- Ba₂Si₅Se₁₂ [P1]: r2SCAN+rVV10 volumetric mass density 4.52 g/cm^3, energy relative to the most stable decomposition products 55 meV/atom, cohesive energy 4.10 eV/atom
- gadolinium lutetium gallium oxide (Gd₂LuGaO₆) [Cmc2₁]: r2SCAN volumetric mass density 8.12 g/cm^3, energy relative to the most stable decomposition products 18 meV/atom, cohesive energy 6.59 eV/atom
- Li2Se [P63mc]: r2SCAN+D4 volumetric mass density 2.99 g/cm^3, energy relative to the most stable decomposition products 86 meV/atom [expt.: Li2Se (Fm-3m): density 2.91 g/cm³]
- lutetium copper sulfide (LuCu₃S₃) [R3̄]: PBE volumetric mass density 6.33 g/cm^3, energy relative to the most stable decomposition products 12 meV/atom, cohesive energy 4.24 eV/atom [expt.: LuCu3S3 (trigonal, P-3): density 6.44 g/cm³ (direct density measurement)]
- Li2GaMoO4 [P2/c]: r2SCAN+U volumetric mass density 5.39 g/cm^3, energy relative to the most stable decomposition products 28 meV/atom
- Ca₃BN₃ [P4/mmm]: r2SCAN volumetric mass density 2.82 g/cm^3, energy relative to the most stable decomposition products -53 meV/atom, cohesive energy 5.10 eV/atom
- lithium scandium sulfide (LiScS₂) [Pm]: r2SCAN volumetric mass density 2.66 g/cm^3, energy relative to the most stable decomposition products 35 meV/atom, cohesive energy 4.87 eV/atom
- rubidium lithium scandium antimonide (Rb₂LiScSb₂) [Ibam]: r2SCAN volumetric mass density 3.70 g/cm^3, energy relative to the most stable decomposition products -56 meV/atom, cohesive energy 2.89 eV/atom
- silver manganese fluoride (Ag₃Mn₂F₇) [I4/mmm]: r2SCAN+U volumetric mass density 5.49 g/cm^3, energy relative to the most stable decomposition products 97 meV/atom
- zirconium germanide (Zr₅Ge₃) [P6₃/mcm], non-spin-polarized: r2SCAN volumetric mass density 7.04 g/cm^3, cohesive energy 5.89 eV/atom, DOS(EF) 0.42 per eV per atom [expt.: Zr5Ge3 (Mn5Si3 type, P63/mcm): density 7.29 g/cm³ (x-ray density)]
- scandium mercury fluoride (Sc₄HgF₂) [P3̄m1]: r2SCAN volumetric mass density 5.08 g/cm^3, energy relative to the most stable decomposition products 185 meV/atom, cohesive energy 4.24 eV/atom, DOS(EF) 0.34 per eV per atom
- magnesium aluminum chromium oxide (MgAlCrO₄) [P4₁22]: r2SCAN+U volumetric mass density 4.08 g/cm^3, energy relative to the most stable decomposition products 28 meV/atom
- Ba2CoNbO6 [Fm-3m]: r2SCAN volumetric mass density 6.90 g/cm^3, cohesive energy 5.93 eV/atom
- Li2MnF5 [P-1]: r2SCAN+rVV10 volumetric mass density 3.12 g/cm^3, energy relative to the most stable decomposition products 63 meV/atom, cohesive energy 4.39 eV/atom
- Cu₃Mo₂O₈(OH)₂ [P1̄]: r2SCAN volumetric mass density 4.36 g/cm^3, energy relative to the most stable decomposition products -4 meV/atom, cohesive energy 4.74 eV/atom [expt.: Cu3Mo2O8(OH)2 (lindgrenite, P21/c): density 4.26 g/cm³]
- vanadium molybdenum oxide (VMo₂O₆) [P4₂/mnm]: r2SCAN volumetric mass density 5.89 g/cm^3, cohesive energy 5.93 eV/atom, DOS(EF) 0.31 per eV per atom
- silver strontium tantalum oxide (Ag₂SrTa₂O₇) [C2/m]: r2SCAN volumetric mass density 7.58 g/cm^3, energy relative to the most stable decomposition products 28 meV/atom, cohesive energy 6.09 eV/atom
- nickel silicide (Ni₂Si) [I4/mmm]: r2SCAN volumetric mass density 7.59 g/cm^3, energy relative to the most stable decomposition products 119 meV/atom, cohesive energy 5.07 eV/atom, DOS(EF) 0.42 per eV per atom [expt.: Ni2Si (Pnma): density 7.4 g/cm³ (300 K)]
- sodium gadolinium fluoride (NaGd₂F₇) [P2₁]: PBE volumetric mass density 5.63 g/cm^3, energy relative to the most stable decomposition products 14 meV/atom, cohesive energy 5.44 eV/atom
- TiV2P2S [P63/mmc]: r2SCAN volumetric mass density 4.35 g/cm^3, energy relative to the most stable decomposition products 71 meV/atom, cohesive energy 5.07 eV/atom, DOS(EF) 0.14 per eV per atom
- wurtzite CdSe [P63mc]: r2SCAN+rVV10 volumetric mass density 5.59 g/cm^3, energy relative to the most stable decomposition products -377 meV/atom, cohesive energy 2.74 eV/atom [expt.: density 5684 kg/m³ (hexagonal 6mm), cohesive energy 108.8 kcal/mol (atomization energy per formula unit)]
- intermetallic MnCoCuSn [F4̄3m]: r2SCAN volumetric mass density 8.59 g/cm^3, energy relative to the most stable decomposition products 98 meV/atom, cohesive energy 3.78 eV/atom, DOS(EF) 0.46 per eV per atom
- rutile TiO2 [P42/mnm]: r2SCAN+rVV10 volumetric mass density 4.28 g/cm^3, energy relative to the most stable decomposition products 9 meV/atom, cohesive energy 6.91 eV/atom [expt.: density 4.24 g/cm³ (rutile, specific gravity of mineral), cohesive energy 6.6 eV per atom (rutile)]
- intermetallic ScGa₄ [Imma]: r2SCAN volumetric mass density 6.27 g/cm^3, energy relative to the most stable decomposition products 69 meV/atom, cohesive energy 3.42 eV/atom, DOS(EF) 0.29 per eV per atom
- intermetallic WMn₄Ni [P4/mmm]: r2SCAN volumetric mass density 9.45 g/cm^3, energy relative to the most stable decomposition products 112 meV/atom, cohesive energy 4.24 eV/atom, DOS(EF) 0.69 per eV per atom
- lithium barium gallium sulfide (LiBa₂GaS₄) [P2₁/m]: r2SCAN+rVV10 volumetric mass density 4.03 g/cm^3, energy relative to the most stable decomposition products -8 meV/atom, cohesive energy 4.53 eV/atom
- CeAu4Bi [P63mc]: r2SCAN volumetric mass density 14.31 g/cm^3, energy relative to the most stable decomposition products 37 meV/atom, cohesive energy 3.79 eV/atom, DOS(EF) 0.15 per eV per atom
- MnMoN2 [R3m]: r2SCAN volumetric mass density 7.42 g/cm^3, energy relative to the most stable decomposition products -53 meV/atom, cohesive energy 5.25 eV/atom
- U3TaSb5 [P63/mcm]: r2SCAN+rVV10 volumetric mass density 11.01 g/cm^3, cohesive energy 5.01 eV/atom, DOS(EF) 0.64 per eV per atom
- sodium thallium fluoride (NaTlF₂) [C2/c]: r2SCAN+rVV10 volumetric mass density 6.45 g/cm^3, cohesive energy 3.64 eV/atom
- iron cobalt phosphide (Fe₅CoP₃) [Ama2]: r2SCAN volumetric mass density 7.31 g/cm^3, energy relative to the most stable decomposition products 13 meV/atom, cohesive energy 4.59 eV/atom, DOS(EF) 0.39 per eV per atom
- NaScSi₂O₆ [Pbcn]: r2SCAN volumetric mass density 3.20 g/cm^3, energy relative to the most stable decomposition products 10 meV/atom, cohesive energy 6.30 eV/atom